Computed values

We ran r2SCAN+D3(BJ) on a Mo-for-vanadium substitution in A15 V3Pd (doped with 8.33% molybdenum) and found that its density of states N(E) averaged over approximately EF ± 0.4 eV is 1.226 states/eV per atom.
When B2 Cr1 W1 [I4_1md] is calculated with DFT (r2SCAN), the density of states N(E) averaged over approximately EF ± 0.4 eV is 0.474 states/eV per atom and the ΔE_mix vs. I41/amd CrB and I41/amd WB is 7.023 meV/atom.